{"formula": "trigonal AlBP2", "sg": "P3m1, trigonal", "xc": "DFT-r2SCAN", "hole effective mass mh* harmonically averaged over directions [m₀]": 0.412}
{"formula": "NiAs-type SnCu", "sg": "P63/mmc", "case": "at 4 GPa", "xc": "DFT-r2SCAN", "density of electronic states g(E) within roughly 0.2 eV on either side of the Fermi level [states/eV per atom]": 0.283, "mean Fermi velocity ⟨vF⟩ [10⁵ m/s]": 11.92, "intraband plasma frequency ωp (isotropic average) [eV]": 8.357, "intraband plasma frequency ωp (E ∥ ab) [eV]": 8.678, "c-axis Drude plasma frequency [eV]": 7.674, "orientation-averaged ρλ product [10⁻¹⁶ Ω m²]": 9.094}